[r²SCAN] monoclinic HfO₂ (P2₁/c, monoclinic), La_Hf–Zr_Hf complex, charge -1, atom: Hf with 7 O at 2.04 to 2.25 Å, 3.4 Å from the defect: ground-state Bader charge of Hf = 2.63 e, Hf Bader charge variation ΔQ with respect to the perfect lattice = -0.02 e